anatase-phase TiO2 in which 3 V and 1 Li replace Ti atoms in a cell of 16 formula units, lowest arrangement found, stress-free, space group P1, the ideal anatase cell's axes a ≤ b | PBEsol on r²SCAN+rVV10 geometries (remark: not checked against measurements) | mean Li Born charge Z* parallel to a 1.25 e | mean lithium dynamical effective charge along the b axis 1.25 e | ⟨Z*_cc⟩ of Li 1.31 e | mean O Born charge Z* parallel to a -3.04 e | mean oxygen dynamical effective charge along the b axis -2.94 e | ⟨Z*_cc⟩ of O -2.69 e